Calculated properties

With GGA-PBEsol, we obtain for F solute at the Ir Σ5(210)[001] STGB (fcc) (1.21 solute atoms/nm²) (remark: the same calculation in r2SCAN missed its lab check) an energy change on moving the solute from its most stable bulk Ir site to the most stable segregation site (negative if bound) of -1.43 eV.